Ac₂KSbTe₂(0001) (#164)
functional: r2SCAN+rVV10
surface formation energy: 0.4 J/m^2

Gd₃N₁₁Si₆(001) (#100)
functional: r2SCAN
remark: may be polar
surface formation energy: 2.2 J/m^2

Y2CrB6 (Pbam), (110) surface
functional: r2SCAN
surface formation energy: 2.7 J/m^2

Zr3WN6 (Ia-3), (332) surface
functional: r2SCAN
surface formation energy: 1.3 J/m^2

BaBeCa₇Mn₁₅P₁₆(0001) (#156)
functional: r2SCAN
surface formation energy: 1.5 J/m^2

As₂S₃(211) (#199)
functional: r2SCAN+rVV10
surface formation energy: 0.2 J/m^2

B₂Mg₃N₄(100) (#199)
functional: r2SCAN
surface formation energy: 1.4 J/m^2

PtRu₂Sn₆(011̄2) (#164)
functional: r2SCAN
surface formation energy: 0.9 J/m^2

AgCuSe(010) (#63)
functional: r2SCAN
surface formation energy: 0.2 J/m^2

Ba₃Ca₂Ge₃(131) (#63)
functional: r2SCAN
remark: perhaps lowered by a distortion
surface formation energy: 0.5 J/m^2

N₂NbRe₂(101̄2) (#194)
functional: r2SCAN
surface formation energy: 2.5 J/m^2

CdTe₄TiTl₂(110) (#121)
functional: r2SCAN+rVV10
remark: may be polar
surface formation energy: 0.6 J/m^2

BOs₃P₂Zr₃(101̄1) (#189)
functional: PBEsol
surface formation energy: 2.3 J/m^2

RbKTa2Te2O12 (Imm2), (011) surface
functional: r2SCAN
remark: may be polar
surface formation energy: 1.5 J/m^2

ordered Ba₂.₅Sr₀.₅In₂O₆(010) (#65)
functional: r2SCAN
surface formation energy: 0.7 J/m^2

Hf₂N₃Y(101̄3) (#164)
functional: r2SCAN
surface formation energy: 1.8 J/m^2

sinhalite (AlBMgO₄), (112) surface plane
functional: r2SCAN
surface formation energy: 1.6 J/m^2

AlBaO₆SrTa(112̄4) (#194)
functional: r2SCAN
remark: perhaps lowered by a distortion
surface formation energy: 1.5 J/m^2

O₄Rb₄Ti(110) (#2)
functional: r2SCAN
surface formation energy: 0.3 J/m^2

Cu₂GdO₄(110) (#15)
functional: r2SCAN
remark: may be polar
surface formation energy: 1.5 J/m^2

LaNi₂PSb(201) (#129), spin-restricted
functional: r2SCAN
surface formation energy: 1.1 J/m^2

B₁₂Ba₁₁Ca₆MgN₂₄(201̄) (#8)
functional: r2SCAN+rVV10
surface formation energy: 1.0 J/m^2

Cd₆Sb₂Te₄Zn(001) (#14)
functional: r2SCAN+rVV10
surface formation energy: 0.5 J/m^2

Cd15Zn16HfSiTe31 (Cm), (11-1) surface
functional: r2SCAN
surface formation energy: 0.3 J/m^2